Si vacancy near the 4H-SiC/nitrided SiO2 interface, polar faces, 6.4 Å into the 4H-SiC from interface 2, the C face, (000-1), of 4H-SiC against nitrided SiO2, at a site bonded to 4 C / TASK (remark: one site in one model; a metastable level in HSE06; the defect moves or rebonds away from this site; the same calculation in HSE06 missed its lab check) / Fermi level above the 4H-SiC VBM at which charge states +1 and -1 have equal formation energy: 1.40 eV